[PET-OMAD-S (machine-learned potential)] Cd8Se4Te3S (R3m): formation energy = -0.48 eV/atom
[PET-MAD-S 1.6 (machine-learned potential)] GST124 (R3m), isolated sheet, 1 monolayer (remark: doubtful: it includes the strain energy of another functional's geometry): formation energy = -0.09 eV/atom
[LDA] barium titanium niobium oxide (Ba2TiNbO6) (P4/mmm) (remark: doubtful: it includes the strain energy of another functional's geometry): formation energy = -3.35 eV/atom
[MACE-MPA-0 (machine-learned potential)] niobium tungsten sulfide (NbWS4) (Cm), isolated sheet, 1 monolayer (remark: doubtful: it includes the strain energy of another functional's geometry): formation energy = -0.93 eV/atom